DFT results

Compound & System & Functional & Remark & Result \\
\hline
antipolar orthorhombic Pbca Hf$_{0.5}$Zr$_{0.5}$O$_2$ & lattice-matched to the polar phase's (101) plane under 0% biaxial strain, own minimum-energy orientation, cation disorder from a single Hf$_{16}$Zr$_{16}$O$_{64}$ SQS & HSE06 on r2SCAN+rVV10 geometries & not checked against measurements & theoretical bandgap 5.64 eV \\
Al$_{0.67}$Sc$_{0.33}$N in the flat-layer P6_3/mmc-type hexagonal structure (planarity imposed), 16.7% of cation sites occupied by Y & in-plane lattice fixed to that of wurtzite (0001) at +2% biaxial strain, one Al$_{24}$Sc$_{16}$Y$_8$N$_{48}$ special quasirandom structure & LDA & the same calculation in HSE06 missed its lab check & theoretical bandgap (counting any defect levels) 0.88 eV \\